crystal & case & theory & remark & result \\
\hline
otherwise H-covered Si(110) & reaction GeH3SiH3(g) → GeH2SiH3* + H* (dissociative adsorption) at two bonded surface atoms (bare Si and bare Si), 1.25 nm² cell & transition-state theory on rev-vdW-DF2//r2SCAN+rVV10 & r2SCAN+rVV10 missed its lab check on barriers & log10 of the rate of crossing the barrier in s⁻¹ (from the gas at 1 Torr, per free site, 400 °C) 2.0; log10 of the rate of crossing the barrier in s⁻¹ (from the gas at 1 Torr, per free site, 600 °C) 1.9; log10 of the rate of crossing the barrier in s⁻¹ (from the gas at 1 Torr, per free site, 800 °C) 1.8; log10 of the rate of crossing the barrier in s⁻¹ (from the gas at 1 Torr, per free site, 1000 °C) 1.8; log10 of the rate constant of crossing the barrier in s⁻¹ (from the adsorbed state, 400 °C) 9.7; log10 of the rate constant of crossing the barrier in s⁻¹ (from the adsorbed state, 600 °C) 10.3 \\
F-terminated α-cristobalite SiO2(101) (4.9 F nm⁻²) & etch step (*O)SiF3 + CHF3(g) → *OCHF2 + SiF4(g) (CHF3 breaking the last Si-O back bond; once the site has reacted with 2 HF), computational cell spanning 1.63 nm² in the surface plane & transition-state theory on HSE06-D3(BJ)//r2SCAN+rVV10 with a ωB97M-V cluster correction & r2SCAN+rVV10 missed its lab check on barriers & log10 of the rate of crossing the barrier in s⁻¹ (from the gas at 1 Torr, per free site, 25 °C) -42.2; log10 of the rate of crossing the barrier in s⁻¹ (from the gas at 1 Torr, per free site, 250 °C) -23.8; log10 of the rate of crossing the barrier in s⁻¹ (from the gas at 1 Torr, per free site, 600 °C) -13.7; log10 of the rate constant of crossing the barrier in s⁻¹ (from the adsorbed state, 25 °C) -33.7; log10 of the rate constant of crossing the barrier in s⁻¹ (from the adsorbed state, 250 °C) -14.5 \\